formula & case & method & remark & result \\
\hline
a-HfO2 with 6.7 F/nm² & reaction [C2H6N]* + MoO2Cl2 → Cl* + [C2H6N]MoO2Cl at a full inhibitor layer of (dimethylamino)trimethylsilane (bound by SiMe3(NMe2) + F* → C2H6N* + SiC3H9F; 2.5 per nm²), less one molecule per cell,, surface cell area 1.19 nm² & ωB97M-V//r²SCAN+rVV10 & not checked against measurements; one patch of a glass that a learned potential made; other bonds change too; the slab has a lower form & energy change of reaction from isolated reactants to adsorbed products -2.25 eV; reaction energy between isolated reactants and isolated products -0.79 eV \\
clean Cu(111) & reaction Hf(OiPr)4 → Hf(OiPr)3* + OiPr* (Hf(OiPr)4 = tetraisopropoxohafnium) at a full inhibitor layer of acetic acid (bound by AcOH → C2H3O2* + ½ H2; 6.7 per nm²), surface cell area 1.48 nm² & rev-vdW-DF2//r²SCAN+rVV10 & not checked against measurements; a product has no bond to the surface, and might desorb; a surface atom is drawn up, over an unknown barrier; the inhibitors move aside, over an unknown barrier & energy change of reaction from isolated reactants to adsorbed products 0.61 eV \\
amorphous SiO2 with 4.1×10¹⁴ OH/cm² & reaction O-H* + Hf(NMe2)4 → O-Hf(NMe2)3* + HNMe2 (Hf(NMe2)4 = tetrakis(dimethylamido)hafnium) at a full inhibitor layer of (dimethylamino)dimethyl(octyl)silane (bound by SiMe2(nOct)(NMe2) + H* → SiC10H23* + C2H7N; 2.8 per nm²), surface cell area 1.45 nm² & optB88-vdW//r²SCAN+rVV10 & not checked against measurements; one patch of a glass that a learned potential made; the slab has a lower form & energy change of reaction from isolated reactants to adsorbed products 1.46 eV \\
bare Pt(111) & reaction MoCl5 → MoCl4* + Cl* at a full inhibitor layer of pyridine (bound by pyridine → C5H4N* + ½ H2; 4.2 per nm²), 1.67 nm² cell & optB88-vdW//r²SCAN+rVV10 & not checked against measurements; a product has no bond to the surface, and might desorb & energy change of reaction from isolated reactants to adsorbed products -1.24 eV \\
bare (100) face of TiN & reaction [C7H6O]* + Mo(CO)6 → [C7H6O]Mo(CO)5* + CO at a full inhibitor layer of benzaldehyde (bound by benzaldehyde → benzaldehyde*; 2.2 per nm²), surface cell area 1.78 nm² & optB88-vdW//r²SCAN+rVV10 & not checked against measurements; other bonds change too & energy change of reaction from isolated reactants to adsorbed products 0.06 eV \\
bare Mo(110) & reaction C4H10N* + H2 → BuNH2 + H* at a full inhibitor layer of butylamine (bound by BuNH2 → C4H10N* + ½ H2; 5.9 per nm²), 1.54 nm² cell & RPBE//r²SCAN+rVV10 & r2SCAN+rVV10 missed its lab check on layers' densities and losses & energy change of reaction from isolated reactants to adsorbed products -0.13 eV; reaction energy between isolated reactants and isolated products -1.03 eV; byproduct desorption energy, E_des -0.89 eV \\
clean W(110) & reaction MoCl5 → MoCl4* + Cl* at a full inhibitor layer of octylphosphonic acid (bound by OctPO3H2 → PC8H18O3* + ½ H2; 5.4 per nm²), less one molecule per cell,, surface cell area 1.48 nm² & r²SCAN+rVV10 & not checked against measurements; includes a rearrangement of the surface; other bonds change too; the inhibitors move aside, over an unknown barrier; the reference layer relaxed to a lower form & energy change of reaction from isolated reactants to adsorbed products -3.13 eV \\
Si0.5Ge0.5(100)-(2×1) slab with one Cl adsorbed on each atom of the surface dimers & reaction Cl* + PH2(tBu) → PH(tBu)* + HCl (PH2(tBu) = (tert-butyl)phosphine), surface cell area 1.22 nm² & ωB97M-V//r²SCAN+rVV10 & not checked against measurements; one random arrangement of the alloy & reaction energy between isolated reactants and isolated products 0.06 eV \\
(0001) surface of wurtzite CoO bearing 5.7 bridging OH groups per square nanometre, representing cobalt native oxide & reaction RuCpEt(CO)2 → Ru(C5H5)(CO)2* + Et* (RuCpEt(CO)2 = dicarbonyl(cyclopentadienyl)(ethyl)ruthenium), surface cell area 1.40 nm² & rev-vdW-DF2//r²SCAN+rVV10 & not checked against measurements; this method nearly closes the oxide's gap & energy change of reaction from isolated reactants to adsorbed products 0.17 eV \\
Si(100) (2×1) reconstructed surface with every dimer atom capped by one Cl & reaction Mo(PhEt)2 → Mo(PhEt)* + PhEt (Mo(PhEt)2 = bis(ethylbenzene)molybdenum), surface cell area 1.18 nm² & rev-vdW-DF2//r²SCAN+rVV10 & not checked against measurements; a structure isn't fully relaxed & reaction energy between isolated reactants and isolated products 1.21 eV \\
disordered RuO2 layer on Ru(0001), with 3.8 OH per nm² (a model of ruthenium's native oxide) & reaction O-H* + HfCp(OMe)3 → O-Hf(C5H5)(OMe)2* + MeOH (HfCp(OMe)3 = (cyclopentadienyl)trimethoxohafnium), 1.57 nm² cell & rev-vdW-DF2//r²SCAN+rVV10 & not checked against measurements; a structure isn't fully relaxed; its electronic state is in doubt; one patch of a glass that a learned potential made; the path is probably at a poor site & energy change of reaction from isolated reactants to adsorbed products -1.42 eV; byproduct desorption energy, E_des 0.99 eV \\
β-Si3N4(0001) with a mixed termination of Si-H at 6.0 nm⁻² and NH at 6.0 nm⁻² & reaction Si-H* + MoF6 → Si-F* + MoHF5, surface cell area 1.50 nm² & r²SCAN+rVV10 & not checked against measurements & energy change of reaction from isolated reactants to adsorbed products -0.80 eV; reaction energy between isolated reactants and isolated products -0.32 eV; byproduct desorption energy, E_des 0.48 eV \\
bare Ru(10-10) & reaction MoCl5 → MoCl4* + Cl*, 0.92 nm² cell & RPBE//r²SCAN+rVV10 & not checked against measurements; its electronic state is in doubt; r2SCAN+rVV10's magnetism here may be an artefact & energy change of reaction from isolated reactants to adsorbed products -5.05 eV \\
θ-TaN(0001) terminated by a full layer of NH at the next N sites & reaction N-H* + Hf(NMe2)4 → N-Hf(NMe2)3* + HNMe2 (Hf(NMe2)4 = tetrakis(dimethylamido)hafnium), surface cell area 0.89 nm² & r²SCAN+rVV10 & not checked against measurements; a structure isn't fully relaxed; its electronic state is in doubt; the gaseous product is hardly bound there & energy change of reaction from isolated reactants to adsorbed products -1.12 eV \\
amorphous WO3 slab with a surface OH density of 4.1 per nm², modeling the native oxide on tungsten & reaction Ru(tmm)(CO)3 → Ru(tmm)(CO)2* + CO (Ru(tmm)(CO)3 = tricarbonyl(trimethylenemethane)ruthenium) at a full inhibitor layer of 3-hexyne (bound by hexyne + H* → C6H11*; 2.7 per nm²), surface cell area 1.46 nm² & rev-vdW-DF2//r²SCAN+rVV10 & not checked against measurements; one patch of a glass that a learned potential made & energy change of reaction from isolated reactants to adsorbed products 1.54 eV; reaction energy between isolated reactants and isolated products 1.59 eV \\